DFT results

* Ca3TlN (Pm-3m), r2SCAN structure: r²SCAN + spin-orbit coupling + Boltzmann transport with a constant relaxation time (remark: the same calculation in r2SCAN missed its lab check on Hall coefficients for a constant mean free path; the mean Hall coefficient's sign depends on the scattering that is assumed) ordinary Hall effect (OHE) coefficient at 295 K (weak field, negative for electrons) 5.04 ×10⁻¹⁰ m³/C
* Ti5Ge3 (P63/mcm), r2SCAN structure: r²SCAN + Boltzmann transport with a constant relaxation time (remark: this method missed its lab check on Hall coefficients for a constant mean free path; a component's sign depends on the scattering that is assumed) ordinary low-field Hall coefficient R_H for B ∥ a at 295 K (negative for electrons) 0.741 ×10⁻¹⁰ m³/C, ordinary Hall resistivity per unit field ρ_H/B at 295 K for weak B along c (negative for electron-like conduction) 10.3 ×10⁻¹⁰ m³/C, direction-averaged initial slope dρ_H/dB of the ordinary Hall resistivity at 295 K (negative if electron-like) 3.91 ×10⁻¹⁰ m³/C